DFT results

| compound | symmetry | case | theory | result |
|---|---|---|---|---|
| coesite (silicon(IV) oxide) | C2/c, no. 15 | sodium in an interstitial position (Na_i) | r²SCAN, against HSE06's band edges | donor level below the CBM 1.42 eV; ionisation energy of the defect's deepest level with respect to the closer band edge 1.42 eV |
| NbMoNi3Si | P63mc, no. 186 | - | DFT-r2SCAN | maximum local moment m_max 0.57 μ_B; magnetic polarization J 0.37 T; absolute value of the spin polarization at EF 28 %; energy of the lowest non-ferromagnetic order relative to the ferromagnetic state 14 meV per magnetic atom |
| CoPt2 | R-3m | - | DFT-r2SCAN | modulus of rigidity 81 GPa; Young's modulus (Y) 217 GPa |
| Y2IrSi | Amm2, no. 38 | - | DFT-r2SCAN | total magnetic moment per atom 0.00 μB per atom |